Simulation summary

## amorphous MgSiO3, reaction Mg-O + HF → Mg-F + H-O of one molecule with one Mg-O bond, at one 2.35 Å bond picked as typical, with the attacked Mg bonded to 6 O, and the leaving O to 1 Si and 3 Mg at angles of 79°, 113° and 126° to the bond, before the molecule comes
r2SCAN+rVV10 results
remark: a learned potential made the glass
net charge on the attacked Mg by Bader partitioning: 1.70 e
atoms-in-molecules (AIM) net charge of the leaving oxygen: -1.65 e